| formula | space group | system | method | remark | result |
|---|---|---|---|---|---|
| trigonal BaGe4O9 | No. 150 | under biaxial strain of +0.8% in the (11-20) plane | GGA-PBEsol | - | E_strain 0.840 meV/atom; mean in-plane stress σ∥ (positive = tensile) 1.269 GPa |
| kyanite (Al2SiO5) | No. 2 | uniaxially strained by +1.5% along [010] | rigid-ion Morse (force field) | - | E_strain 1.894 meV/atom; uniaxial stress (tension positive) 4.435 GPa |
| tetragonal MnFePd2Ni4 | No. 123 | under biaxial strain of +1% in the (001) plane | PET-OMat-S (machine-learned potential) | - | E_strain 1.540 meV/atom; mean in-plane stress σ∥ (positive = tensile) 1.925 GPa |
| rhombohedral KReBr6 | No. 148 | under biaxial strain of -2% in the (0001) plane | PET-OMat-S (machine-learned potential) | - | E_strain 1.306 meV/atom; mean in-plane stress σ∥ (positive = tensile) -0.305 GPa |
| rhombohedral CdCr2VO6 | No. 146 | +3% strain along the [11-20] axis, no transverse cell relaxation | MACE-MPA-0 (machine-learned potential) | - | E_strain 8.669 meV/atom; uniaxial stress (tension positive) 8.142 GPa |
| hexagonal Zn4AlGaO7 | No. 194 | under biaxial strain of -3% in the (0001) plane | r²SCAN | - | E_strain 22.59 meV/atom; mean in-plane stress σ∥ (positive = tensile) -11.31 GPa |
| Rh5Pt4 | I4/mmm | -0.75% uniaxial strain along [110] | SevenNet-l3i5 (machine-learned potential) | - | E_strain 0.342 meV/atom; uniaxial stress (tension positive) -0.967 GPa |
| Ge3Sn2SeTe4 | Imm2 | +2% biaxial strain in the (001) plane | GGA-PBEsol | - | E_strain 6.897 meV/atom; mean in-plane stress σ∥ (positive = tensile) 2.045 GPa |
| rhombohedral Zn2Ga3AlO8 | No. 166 | +3.6% shear deformation between [1-100] and [0001] | GGA-PBEsol | - | E_strain 3.227 meV/atom; shear component of the stress tensor 2.811 GPa |
| tetragonal TiRh | - | uniaxially strained by +3% along [001] | PET-MAD-S 1.6 (machine-learned potential) | - | E_strain 4.496 meV/atom; uniaxial stress (tension positive) 3.783 GPa |
| monoclinic Bi3SbSe2Te4 | No. 6 | under biaxial strain of +1% in the (010) plane | r2SCAN+D3(BJ) | - | E_strain 1.182 meV/atom; mean in-plane stress σ∥ (positive = tensile) 0.584 GPa |
| InAlP2 | P-4m2 | +1% uniaxial strain along [001] | GFN1-xTB (tight binding) | - | E_strain 0.379 meV/atom; uniaxial stress (tension positive) 0.511 GPa |
| Ta2Nb2MoP5 | P-6m2 | -2.25% uniaxial strain along [11-20] | PET-OMat-S (machine-learned potential) | - | E_strain 5.347 meV/atom; uniaxial stress (tension positive) -5.035 GPa |
| monoclinic Co3Pt3Cu | No. 8 | +2.25% shear deformation between [001] and [010] | PET-OMat-S (machine-learned potential) | - | E_strain 2.277 meV/atom; shear component of the stress tensor 2.415 GPa |
| Mo3RuIrPt | Amm2 | +2.4% uniaxial strain along [001], other dimensions held | GGA-PBEsol | doubtful | E_strain 11.82 meV/atom |
| tetragonal GeS2 | No. 137 | +3% strain along the [001] axis, no transverse cell relaxation | r2SCAN+D3(BJ) | - | E_strain 1.508 meV/atom; uniaxial stress (tension positive) 0.676 GPa |
| monoclinic FeNb2S6 | No. 8 | uniaxially strained by -1.6% along [010] | r2SCAN+D3(BJ) | - | E_strain 2.266 meV/atom; uniaxial stress (tension positive) -2.522 GPa |
| orthorhombic Pb3SnSe3Te | No. 38 | under biaxial strain of -3% in the (001) plane | r²SCAN | - | E_strain 17.55 meV/atom; mean in-plane stress σ∥ (positive = tensile) -3.196 GPa |
| monoclinic NiGe2 | No. 12 | uniaxially strained by +3% along [100] | PET-OMat-S (machine-learned potential) | - | E_strain 3.621 meV/atom; uniaxial stress (tension positive) 2.421 GPa |
| monoclinic Ca2ZrSnS6 | No. 14 | (001) biaxial strain, ε∥ = +1.6%, ε⊥ = 0 | PET-OMat-S (machine-learned potential) | - | E_strain 5.539 meV/atom; mean in-plane stress σ∥ (positive = tensile) 2.346 GPa |
| orthorhombic Ni3GeSi2 | No. 25 | +2.25% shear deformation between [001] and [100] | PET-OMat-S (machine-learned potential) | doubtful | E_strain 1.791 meV/atom; shear component of the stress tensor 2.121 GPa |
| rhombohedral Zn2In2S5 | No. 160 | under biaxial strain of -2.25% in the (11-20) plane | r2SCAN+D3(BJ) | - | E_strain 7.451 meV/atom; mean in-plane stress σ∥ (positive = tensile) -2.328 GPa |
| tetragonal Sc2TiZnN | No. 123 | uniaxially strained by -1.5% along [001] | PET-OMat-S (machine-learned potential) | - | E_strain 2.634 meV/atom; uniaxial stress (tension positive) -3.474 GPa |
| tetragonal Bi2O2Se | No. 139 | +1.5% shear deformation between [001] and [100] | LAK | - | E_strain -0.062 meV/atom; shear component of the stress tensor -0.081 GPa |